First-principles data

(001) Ta₂CuO₆ surface (P1̄), slab thickness = 11.9 Å / HSE12s (remark: not the ground state; doubtful: it includes the strain energy of another functional's geometry) / surface energy per unit area: 1.4 J/m²
(100) In₂AuNi₂ surface (P4/mbm), slab thickness = 13.7 Å / r²SCAN+rVV10 (remark: doubtful: it includes the strain energy of another functional's geometry) / surface energy per unit area: 1.7 J/m²
(100) Ir₂TiCaGe surface (I4̄m2), slab thickness = 4.0 Å / GGA-PBEsol / surface energy per unit area: 1.5 J/m²
(100) Ga₄InAs₅ surface (I4̄m2), slab thickness = 8.1 Å / SevenNet-l3i5 (machine-learned potential) / surface energy per unit area: 0.5 J/m²
(112̄0) V₄C₂PS surface (P6̄m2), slab thickness = 4.6 Å / GGA-PBEsol / surface energy per unit area: 2.4 J/m²
(112̄0) GaPdSc surface (P6̄m2), slab thickness = 13.1 Å / r²SCAN-L (remark: doubtful: it includes the strain energy of another functional's geometry) / surface energy per unit area: 1.5 J/m²
(110) In₂PSb surface (I4̄2d), slab thickness = 6.6 Å / GGA-PBEsol / surface energy per unit area: 0.6 J/m²
SrCuS2 (Cmcm), (001) surface, 6.8 Å film / GGA-PBEsol / surface energy per unit area: 0.7 J/m²